With HSE06 on r2SCAN+rVV10 geometries, we obtain for an unsupported (010) nanosheet comprising 6 cationic layers of m-Hf0.5Zr0.5O2 (P21/c) (hafnium planes alternating with zirconium planes, each surface having 1 oxygen atom(s) per 27 Å² cell replaced with 2 chlorine atoms apiece) (remark: not checked against measurements; the k-mesh can miss a band edge) an EA (bulk band edge, higher-vacuum-level surface) of 3.95 eV and a bulk-based EA of the surface with the lower E_vac of 3.48 eV.
Calculations on a free-standing (112) film of 8 cation layers cut from tetragonal (P42/nmc) HfO2 (indexed on a 3.6 × 3.6 × 5.2 Å cell, with 1 NH3 taken up on each face per 36 Å² cell) with one-shot HSE06 on r2SCAN+rVV10 orbitals and geometries (remark: not checked against measurements; it may have no barrier to the lower form; sensitive to the arrangement of H; only metastable; the k-mesh can miss a band edge) yield an average bulk-based EA of the two surfaces of 1.79 eV.
Calculations on an unsupported (101) nanosheet comprising 8 cationic layers of m-ZrO2 (P21/c) (before adsorption) with one-shot HSE06 on r2SCAN+rVV10 orbitals and geometries (remark: not checked against measurements; the k-mesh can miss a band edge) yield an average bulk-based EA of the two surfaces of 1.62 eV.